Computed values

Ti-alloyed polar Pca2₁ HfO2 with Ti on 12.5% of cation sites ((111) film, εxx = εyy = 0%, single SQS cell (Hf28Ti4O64)) was studied in r²SCAN+rVV10, where its cell volume normalised by the number of cation sites equals 32.52 Å^3, its mean polar displacement of the anions from their fluorite sites equals 0.281 Å and its σin-plane, mean (+ tensile, − compressive) equals -0.2 GPa.
the gas-phase reaction Ir(EtCp)(cod) + H2O → Ir(OH)(cod) + EtCpH (cod: 1,5-cyclooctadiene) was studied in transition-state theory on PBE0-D3(BJ) (remark: not checked against measurements; the saddle lies below the separated products; the barrier from the reactants' complex may be much higher), where its log10 k_eff (s⁻¹) per molecule at 100 Pa co-reactant pressure and 200 °C equals -13.6, its log10 k_eff (s⁻¹) per molecule at 100 Pa co-reactant pressure and 300 °C equals -9.5 and its log10 k_eff (s⁻¹) per molecule at 100 Pa co-reactant pressure and 400 °C equals -7.1.
diffusion of the Mo self-interstitial along the coincidence interface of tetragonal MoSi2(110) with β-Si3N4(0001) (coincidence-site match of 3:1 surface cells, θ = 29.9°, Si3N4 strain 3.1%, 2.8%) was studied in r²SCAN (remark: this method missed its lab check; an idealized interface; metastable, as the host can rebuild around the defect; a path might leave an antisite behind), where its [-111] migration barrier equals 2.68 eV, its migration barrier in the plane, perpendicular to [-111] equals 2.68 eV, its migration barrier along the easiest direction, referenced to bulk equals 1.29 eV and its migration barrier in the easiest direction minus the bulk's, plus the segregation energy equals -6.14 eV.
an isolated pair of neutral La and Ir atoms (lowest electronic state found, spin-unrestricted) was studied in scalar-relativistic r²SCAN, where its ⟨S²⟩ at 1.5 Å equals 0.00, its ⟨S²⟩ at 1.6 Å equals 0.00, its ⟨S²⟩ at 1.8 Å equals 0.00 and its ⟨S²⟩ at 2 Å equals 0.00.
thermal atomic layer deposition of Rh on Rh(111) from Rh(CH2CHCH2)3 and HCOOH, with Rh(CH2CHCH2)3 dosed first (doses: 10 Pa for 2 s then 100 Pa for 10 s, with 5 s purges) was studied in a mean-field microkinetic model on optB88-vdW//rev-vdW-DF2 (worse than guessing on published processes) (remark: this model missed its lab check; the model has no sink for the precursor's carbon, so any that stays limits growth; no sign that the precursor is stable), where its upper bound of the ALD temperature window, 50–400 °C scan equals 400 °C.
(Mg, Si)-codoped w-AlN with Mg on 12.5% and Si on 12.5% of cation sites (zero stress, one Al36Mg6Si6N48 SQS supercell, coherent switching path through the planar layered-hexagonal structure) was studied in r²SCAN+rVV10, where its transition-state cell volume normalised by the number of cation sites equals 19.70 Å^3, its c/a ratio at the transition state equals 1.292 and its theoretical energy gap (at the transition state) equals 3.53 eV.
Within r²SCAN on HSE06 geometries, carbon at an interstitial site (C_i) in beta-Si3N4 (P63/m) (charge +1, spin 1/2, about C1 symmetry, nucleus: Si with 4 N at 1.70 to 1.73 Å, 2.54 Å from the atom with the most spin) is found to have a Voronoi spin population of the atom of 0.023 electrons.
Within r²SCAN, (Mg, W)-codoped w-AlN with Mg on 25% and W on 8.33% of cation sites (fully relaxed, single Al32Mg12W4N48 SQS, single domain) (remark: not checked against measurements) is found to have a C11 of 299 GPa, a C12 of 118 GPa, a C13 of 101 GPa, a C33 of 248 GPa and a C44 of 93 GPa.
Within PBE0-D3(BJ)//ωB97X-D3(BJ), H2NCH2CH2NH2 → NH2CHCH2NH2 + H (gas phase) (parent molecule: ethylenediamine) (remark: not checked against measurements) is found to have a bond strength (BDE, 0 K) of 3.64 eV.
Within r²SCAN+rVV10, the (111) surface of m-phase (P21/c) ZrO2 (with water at a chemical potential of -1.5 eV from a free molecule's energy at 0 K, lowest termination found) (remark: not checked against measurements) is found to have a water coverage of 4.0 H2O per nm².
Within r²SCAN+rVV10//rev-vdW-DF2, the surface reaction CH3NH* → CH2NH* + H* on the Si-terminated PtSi(011) surface (axes b < a < c) (remark: the same calculation in rev-vdW-DF2 missed its lab check) is found to have a barrier height from the adsorbed reactant to the transition state of 0.86 eV.
The ligand transfer F* + Si(CH3)4 → CH3* + SiF(CH3)3, which hands CH3 to a top Al atom (originally bonded to 6 F) on α-AlF3(01-12) at its sixfold-coordinated site (1.92 nm² surface cell) was studied in HSE06-D3(BJ)//r²SCAN+rVV10 (remark: not checked against measurements), where its reactant adsorption energy before reaction (negative means binding) equals -0.89 eV, its ΔE from separated reactants to adsorbed products, prior to desorption equals 0.33 eV and its ΔEr between separated reactants and separated products, surface in its lowest-lying structure found equals 0.44 eV.